At the optPBE-vdW level, MoInOCl4 (space group C2, no. 5) shows a max. atomic spin moment ms of 0.774 μ_B.